Simulation summary

Compound & Space group & System & Method & Remark & Result \\
\hline
gas-phase dissociation GeMe3(SMe) → GeMe3 + SMe & - & - & PBE0-D3(BJ)//ωB97X-D3(BJ) & not checked against measurements & bond dissociation energy D_0 3.32 eV \\
fluorinated wurtzite ZnO(0001), with 5.6 bridging F per nm² & - & etch step *ZnF2 + *O + HF(g) + H2O(g) → *ZnF2-F + *O-H + H2O(g) (HF splitting its H-F bond over ZnF2 and O, with H2O as the proton's relay), cell area 1.08 nm² & rev-vdW-DF2//r2SCAN+rVV10 & not checked against measurements; the polar slab has an unscreened field & combined adsorption energy of the two reactant molecules before reaction (negative = exothermic) -1.90 eV; ΔE (separated reactants → separated products, best site) -0.67 eV \\
aqueous cleavage of the Si-O bond of Si(CH3)3-OSi(OH)3 (a cluster model of a silylated oxide or low-k film) by H3PO4 & - & direct mechanism with no adduct intermediate, 3 additional explicit waters, etchant concentration 1 mol/L & ωB97M-V/SMD//B3LYP-D4 & this method missed its lab check & in vacuo electronic energy contribution to the free energy of activation at 25 °C -20.1 kJ mol⁻¹; contribution of implicit solvation to the free energy of activation at 25 °C 60.7 kJ mol⁻¹; zero-point component ΔE$_{ZPE}$ of the Gibbs activation energy at 25 °C 3.3 kJ mol⁻¹; thermal enthalpy term in the activation free energy at 25 °C -1.4 kJ mol⁻¹; −TΔS contribution to ΔG‡ at 25 °C 60.3 kJ mol⁻¹ \\
cyclo[C(C(C)(CH$_2$))CCC(CH$_2$)CHCH](ads) on Ru(10$\bar{1}$5) & - & - & rev-vdW-DF2 & - & sum of net atomic Bader charges over the adsorbate -1.63 e; Δφ on adsorption at 1.69 nm² per adsorbate -0.43 eV; largest harmonic frequency of the adsorbed species 3094 cm⁻¹ \\
elementary step (CH3)2NNH2* + * → N(CH3)2* + NH2* on W(110) & - & - & r2SCAN+rVV10//rev-vdW-DF2 & not checked against measurements & reaction energy relative to isolated adsorbed species, without coadsorbate interactions -2.50 eV \\
amorphous InGaZnO$_4$ (a-InGaZnO$_4$) & - & In atom (neighbours O at 2.04, 2.06, 2.06 and 2.09 Å; nearest metal In at 2.97 Å; 2.52 Å from the defect) at an O vacancy (charge +2; the missing O was bonded to 2 In and 1 Ga; nearest metals Ga at 2.1 Å, In at 2.5 Å, In at 2.5 Å, Ga at 2.6 Å and Ga at 3.3 Å) & LAK on r2SCAN geometries & such values missed their lab check, which had only other elements; a learned potential made the glass & C_Q(¹¹⁵In) -227 MHz; η$_Q$ 0.51 \\
polar orthorhombic (Pca21) ZrO2 with Ce on 12.5% of the cation sites & - & (111) film at +2% biaxial strain, one quasi-random Zr28Ce4O64 cell & r2SCAN+rVV10 & not checked against measurements & a 5.351 Å; b 5.156 Å; unit-cell dimension along the c axis 5.175 Å \\
W/Ta(7 ML)/W heterostructure with all layers bcc (110) & - & layers bottom-up, max. strain 2.7%, close-packed directions parallel & r2SCAN + Landauer transport & this method missed its lab check on sharp joins of pure metals; an idealized interface & Sharvin-corrected specific resistance 1.20 fΩ m²; R̄ 49.0 %; Landauer conductance per unit cross-sectional area 0.4070 ×10¹⁵ S/m² \\
gaseous MoCp(OMe)2⁻ & - & triplet, anion of: (cyclopentadienyl)dimethoxomolybdenum & ωB97X-D3(BJ) & - & Hirshfeld charge on Mo 0.40 e; q$_{Hirshfeld}$(Cp) -0.55 e; min. Hirshfeld charge, single OCH3 ligand -0.45 e; maximum Hirshfeld charge among the OMe ligands -0.40 e; Hirshfeld ρ$_s$(Mo) 1.55; Hirshfeld ρ$_{spin}$(Cp) 0.24 \\
bixbyite In2O3 & Ia-3 & C on O's site next to interstitial H, charge +1 & r²SCAN & such values missed their lab check & initial-state O 1s core-level binding energy shift relative to the pristine crystal for an atom 2.0 Å from the defect center 1.12 eV; O 1s BE shift vs. the defect-free crystal in the initial-state approximation (single atom 3.0 Å from the defect centre, 3rd highest in value of 3 environments at this distance) 0.25 eV; oxygen 1s initial-state chemical shift in binding energy, referenced to the perfect lattice, for the atom with the 2nd highest value among 3 distinct kinds lying 3.0 Å from the centre of the defect 0.33 eV; initial-state ΔE$_B$(O 1s), defective minus perfect crystal, for a single atom 3.0 Å from the defect centre (highest signed value of 3 site types there) 0.71 eV; initial-state O 1s core-level binding energy shift relative to the pristine crystal for an atom 3.1 Å from the defect center 0.67 eV; initial-state O 1s core-level binding-energy shift relative to the perfect crystal, averaged over 2 atoms 3.3 Å from the defect center 0.33 eV \\
B2 rhodium aluminide & - & J ∥ [001] on (110), single crystal, Fuchs-Sondheimer-type diffuse surfaces with p = 0 & r2SCAN + a Boltzmann size-effect model & not checked against measurements; its bulk resistivity comes from a calculation that missed its lab check & ρ(295 K) of a square wire, w = h = 5 nm 53.8 uOhm cm; ρ(295 K) of a square wire, w = h = 10 nm 29.4 uOhm cm; ρ(295 K) of a square wire, w = h = 20 nm 17.0 uOhm cm \\
Cl-covered RuAl(110) at a coverage of 12.0 Cl atoms/nm², starting from the clean surface & - & removal of one surface atom as AlCl3(g), cell area 1.00 nm² & RPBE//r2SCAN+rVV10 & not checked against measurements; a rebuilt layer, which a real surface needn't reach; an upper bound; r2SCAN+rVV10's magnetism here may be an artefact & E$_{removal}$ (easiest site found, any ligands from the surface) 0.18 eV \\
Al vacancy on Al-terminated A15 Mo3Al(111) & - & unreconstructed surface, lowest-energy termination & GGA-PBEsol & the same calculation in r2SCAN missed its lab check on pure metals' adatoms; its lowest form is Al vacancy plus Al on Mo's site plus Mo on Al's site; this ideal face wouldn't be stable in equilibrium & saddle-point energy for migration relative to the initial site 2.54 eV; diffusion activation energy Q = E$_f$ + E$_m$, stoichiometric crystal at 300 °C 2.96 eV; migration barrier counted from the lowest metastable state on its path 2.01 eV \\
gaseous SbH2(OEt) & - & name: ethoxodihydridoantimony & binary-encounter-Bethe (BEB) theory on Hartree-Fock orbitals with an ωB97M-V threshold & not checked against measurements & Maxwell-averaged electron ionisation rate coefficient ⟨σv⟩ at T$_e$ = 2 eV 3e-16 m³/s; Maxwell-averaged electron ionisation rate coefficient ⟨σv⟩ at T$_e$ = 3 eV 2.4e-15 m³/s; Maxwell-averaged electron ionisation rate coefficient ⟨σv⟩ at T$_e$ = 5 eV 1.6e-14 m³/s; Maxwell-averaged electron ionisation rate coefficient ⟨σv⟩ at T$_e$ = 10 eV 8.3e-14 m³/s \\
zincblende gallium(III) arsenide & - & interstitial F atom ($\mathrm{F_{i}}$) & r2SCAN with HSE06 band edges & a lower state may be missing; a charge may not be stable; a further charge may be stable & highest thermodynamically stable charge state 1 e; minimum stable charge q$_{min}$ -1 e \\
otherwise hydrogen-covered silicon (110) surface & - & reaction Si2H6(g) → Si2H5* + H* (dissociative adsorption) at two top atoms that surface each other across a trough (bare Si and bare Si), surface supercell of 1.25 nm² & RPBE//r2SCAN+rVV10 & r2SCAN+rVV10 missed its lab check on barriers; a barrierless path may exist & activation energy with respect to the adsorbed reactant 0.28 eV; transition state energy with respect to the isolated reactants 0.45 eV; reverse barrier 2.22 eV; overall kinetic barrier (largest cumulative energy climb between any state and a later one) 0.45 eV \\
thermal ALD of RhSi on Si-terminated MnP-type RhSi(011) (axes b < a < c) from Rh(CH2CHCH2)3, then Si3H8 & - & doses: 10 Pa for 2 s then 100 Pa for 10 s, with 5 s purges & a mean-field microkinetic model on rev-vdW-DF2 (worse than guessing on published processes) & this model missed its lab check; growth from the precursor alone may be false; the precursor already loosens a ligand as it lands; the model has no sink for the precursor's carbon, so any that stays limits growth; unlimited, CVD-like growth from an endless supply of gas, with solid C favoured & net GPC (Rh, 400 °C) 24 atoms/nm²; net GPC (Si, 400 °C) 33 atoms/nm² \\
α-cristobalite SiO$_2$(101) with 4.9 Q3 silanols (single Si-OH) per nm² & - & reaction O-GaEt2* + H2O → O-GaEt(OH)* + C2H6 (co-reactant's ligand exchange; following O-H* + GaEt3 → O-GaEt2* + C2H6; the grafted Ga is bonded to one O and one OH of the surface), surface supercell of 1.63 nm² & transition-state theory on ωB97M-V//r2SCAN+rVV10 with a CCSD(T) cluster correction & r2SCAN+rVV10 missed its lab check on barriers & common logarithm of the rate constant in s⁻¹ for the adsorbed reactant to cross the barrier at 400 °C 2.3 \\
GaP (gallium(III) phosphide) & #216 & Ti_Ga at the (111) CTB, rotation-type twin, net charge +1, vs. the equivalent bulk site on whichever side of the polar fault is lower in energy & r2SCAN (VASP) & not checked against measurements; uncertain by about 0.005 eV from the potential step across the fault & segregation energy E$_{seg}$ (negative if favourable) in locally hexagonal stacking, 1.2 Å from the fault centre on the anion-face side -0.048 eV; segregation energy in a cubic-stacked layer 2.0 Å from the fault centre towards the cation face -0.033 eV; site energy at 4.3 Å from the fault center toward the anion face (cubic stacking) -0.007 eV; segregation energy in a cubic-stacked layer 5.1 Å from the fault centre towards the cation face 0.008 eV; site energy at 7.5 Å from the fault center toward the anion face (cubic stacking) 0.000 eV \\
silicon-rich amorphous SiN:H containing 13 at.% hydrogen (modeled as Si$_{52}$N$_{56}$H$_{16}$) & - & reaction Si-N + NH3 → Si-NH2 + H-N of one molecule with one Si-N bond, minimum from a search over such bonds & r2SCAN+rVV10 & barely checked against measurements; the glass is a bond-switching model; probably about 0.2 eV too low, to judge by coupled cluster on molecules & saddle-point energy (isolated molecule + pristine glass taken as zero) 0.00 eV \\
an O vacancy in amorphous Ga-Zn oxide (Ga:Zn = 5:1) & - & mean over sites & HISS & a learned potential made the glass; leaves out levels buried in the valence band, so may be too shallow & occupied Kohn–Sham defect level relative to the CBM, q = 0 -3.09 eV \\
orthorhombic (Pca2_1) Hf$_{0.5}$Zr$_{0.5}$O$_2$(001) ferroelectric capacitor with Mo(110) electrodes at zero bias & - & 8 cation planes thick, ordered alloy, bcc Mo strained to fit the film, abrupt single-domain model, polarization counted from cubic fluorite, with 1/2 O added and 1/2 H added for each outermost cation at its top interface, polarized away from the top interface & PBEsol with a finer k-mesh on r2SCAN+rVV10 geometries & the same calculation in HSE06 missed its lab check & electron injection barrier at the electrode from which the polarization points away 1.53 eV; electron SBH at the interface on the head side of the polarization vector 1.21 eV; φ$_{Bp}$ at the interface where P points from the electrode into the film 2.49 eV; Φ$_p$ (P pointing toward the interface) 2.82 eV \\
the gas-phase dissociative electron attachment e⁻ + SiH(OSiH3) → Si(OSiH3) + H⁻ & - & - & ωB97M-V//ωB97X-D3(BJ) & not checked against measurements & thermochemical threshold at 0 K 2.42 eV \\
dangling bond on a Si atom back-bonded to three O atoms near the interface between nitrided SiO$_2$ and Si(110) & - & within non-crystalline SiO$_2$, 6.1 Å from interface no. 1 & TASK & one site in one model; the same calculation in HSE06 missed its lab check & spacing of the (q/q−1) and (q+1/q) charge transition levels, U_eff = ε(q/q−1) − ε(q+1/q), at q = 0 2.01 eV \\
hexagonal palladium silicide & - & - & r2SCAN with spin–orbit coupling & not checked against measurements & combined area of the spin-up and spin-down Fermi surfaces 16.3 Å⁻²; average Fermi velocity 7.66 ×10⁵ m/s; N(E$_F$) 0.193 states/(eV atom) \\
h-BN-like Al$_{0.67}$Sc$_{0.33}$N with 16.7% La substitution on the cation sublattice, layers constrained to be planar & - & Al$_{24}$Sc$_{16}$La$_8$N$_{48}$ SQS supercell, one configuration, coherent with wurtzite (0001) at +3% biaxial strain & LDA & not checked against measurements & a 3.493 Å; unit-cell dimension along the c axis 4.567 Å \\
O at the coincidence interface of Cu(111) with bcc Ta(110) & - & one impurity atom per 0.78 nm², near-coincidence match of 14:10 surface cells, in-plane rotation 10.2°, misfit accommodated by straining the tantalum 3.1% and -2.7% & RPBE & the same calculation in r2SCAN missed its lab check; an idealized interface, with no sites tried inside the Ta; the conductor would break within itself first & Rice-Wang embrittlement energy per solute atom, signed negative for embrittlers and positive for cohesion enhancers, solute ending up on the Ta fracture surface -0.97 eV \\
Mo(cyclo[CCHCHCHCHCH]) adsorbed on Si-terminated hexagonal MoSi2(10-11) & - & - & r2SCAN+rVV10//rev-vdW-DF2 & the same calculation in rev-vdW-DF2 missed its lab check & formation energy (reference species: Mo(s), CH$_4$(g), H$_2$(g)) 6.37 eV \\
Ti solute at a Σ17 [001](410) symmetric tilt GB in fcc Cu & - & 0.79 nm² per solute atom & RPBE & only its sign in r2SCAN was checked against measurements & Δ(2γ_int) per solute atom in the Rice-Wang model, solute in the as-cleaved position (negative = embrittling) 1.04 eV \\
gas-phase DI channel e⁻ + PtOF$_2$ → 2e⁻ + PtOF⁺ + F & - & - & B2GP-PLYP-D3(BJ)//ωB97X-D3(BJ) & not checked against measurements; spin-contaminated & thermochemical threshold at 0 K 13.74 eV \\
Mo (molybdenum) & #229 & Be substitutional ($\mathrm{Be_{Mo}}$) & RPBE & the same calculation in PBEsol missed its lab check & defect relaxation volume -5.1 Å3; formation energy sensitivity to equibiaxial tensile strain in the (110) plane, ∂E$_{form}$/∂ε 87 meV/%; dE_f/dε (uniaxial stress ∥ [100], tensile ε > 0) 39 meV/% \\
NH$_2$/NH-terminated β-Si$_3$N$_4$(0001) (6.0 NH$_2$ nm⁻², 6.0 NH nm⁻²) & - & reaction N-H* + SiPh(OMe)3 → N-SiPh(OMe)2* + MeOH (first ligand exchange), surface supercell of 1.50 nm² & r2SCAN+rVV10 & this method missed its lab check on barriers; a higher saddle may lie on the way & activation energy with respect to the adsorbed reactant 1.08 eV; transition state energy with respect to the isolated reactants 0.33 eV; reverse activation energy from the adsorbed products 0.95 eV; energetic span of the reaction path, desorption included (largest rise from any state to a later one) 1.08 eV \\